Within ωB97X-D3(BJ), the gas-phase silylation reaction MoO2I2 + SiHCl3 → MoO2(SiCl3)I + HI (remark: a species has a lower, rearranged form) is found to have a Mo-Si distance (new bond, first product) of 2.53 Å, a Mo-Si Mayer BO (bond formed, product 1) of 0.89 and a q_Hirshfeld(Mo) in product 1 of 0.70 e.